First-principles data

According to DFT-PBEsol, the (100) surface of Co3Ag2Al (C2/m) (4.1 Å film) has a γ_surf of 1.86 J m⁻². According to DFT-PBEsol, the SrZnSb2 (100) surface (I4/mmm) (6.5 Å slab) has a γ_surf of 0.71 J m⁻². At the PET-MAD-S 1.6 (machine-learned potential) level, the hafnium(IV) sulfide (001) surface (Fd-3m) (5.1 Å slab) shows a γ_surf of 0.60 J m⁻². According to SG4, the CdHgS2 (10-10) surface (R-3m) (4.7 Å slab) has a γ_surf of 0.49 J m⁻². At the SevenNet-0 (machine-learned potential) level, the K2CuO2 (100) surface (I4/mmm) (7.7 Å slab) shows a γ_surf of 0.37 J m⁻². According to DFT-r2SCAN, the TiIr5 (010) surface (Cmmm) (11.6 Å slab) has a γ_surf of 2.82 J m⁻². According to DFT-HSE06, the Rb2ZnAsH (100) surface (P21/m) (13.4 Å slab) has a γ_surf of 0.12 J m⁻². At the DFT-HSE06 level, the (010) surface of NiYb (Pnma) (7.8 Å film) (remark: doubtful: it includes the strain energy of another functional's geometry) shows a γ_surf of 1.03 J m⁻². At the vdW-DF3-opt1 level, the Nb2VMo (110) surface (F-43m) (8.9 Å slab) (remark: doubtful: it includes the strain energy of another functional's geometry) shows a γ_surf of 2.55 J m⁻². At the DFT-r2SCAN level, the (010) surface of GaAlTe3 (Cc) (6.3 Å film) shows a γ_surf of 0.35 J m⁻². At the HSE03 level, the Pb6S5 (110) surface (C2/m) (5.9 Å slab) (remark: doubtful: it includes the strain energy of another functional's geometry) shows a γ_surf of 0.23 J m⁻². At the DFT-PBEsol level, the Mg2Y3Au3In (010) surface (Amm2) (6.5 Å slab) shows a γ_surf of 1.42 J m⁻². At the SevenNet-l3i5+D3(BJ) (machine-learned potential) level, the NbVO5 (100) surface (P4/nmm) (10.2 Å slab) shows a γ_surf of 0.82 J m⁻². At the DFT-r2SCAN level, the Ru3Ir (100) surface (Imm2) (8.1 Å slab) shows a γ_surf of 3.63 J m⁻². At the DFT-PBEsol level, the MgNi4P2 (10-11) surface (R-3m) (9.7 Å slab) shows a γ_surf of 1.67 J m⁻². According to mBEEF, the (11-20) surface of Hf6AlN (R-3) (4.1 Å film) (remark: doubtful: it includes the strain energy of another functional's geometry) has a γ_surf of 1.99 J m⁻². According to DFT-r2SCAN, the MgHfPt2Sb2 (110) surface (I-42d) (4.5 Å slab) has a γ_surf of 1.24 J m⁻². According to DFT-HSE06, the (10-10) surface of HfPdSi (P-62m) (13.2 Å film) (remark: doubtful: it includes the strain energy of another functional's geometry) has a γ_surf of 2.04 J m⁻². At the SevenNet-l3i5 (machine-learned potential) level, the CoPd2Ni4 (11-20) surface (R3m) (5.1 Å slab) shows a γ_surf of 1.82 J m⁻². According to DFT-HSE06, the Ta4AuSiC2 (11-20) surface (P-6m2) (6.3 Å slab) (remark: doubtful: it includes the strain energy of another functional's geometry) has a γ_surf of 2.69 J m⁻². At the HSE12 level, the Y3Au2Zn3 (110) surface (Cmcm) (8.1 Å slab) (remark: doubtful: it includes the strain energy of another functional's geometry) shows a γ_surf of 1.30 J m⁻². According to DFT (LDA), the U2Co2Sn (100) surface (P4/mbm) (7.2 Å slab) (remark: doubtful: it includes the strain energy of another functional's geometry) has a γ_surf of 1.98 J m⁻². At the DFT-r2SCAN level, the Cr4N (010) surface (Fdd2) (6.9 Å slab) shows a γ_surf of 2.82 J m⁻². According to DFT-r2SCAN, the Sc4PtCu2Ga (10-10) surface (R-3m) (6.6 Å slab) has a γ_surf of 1.55 J m⁻².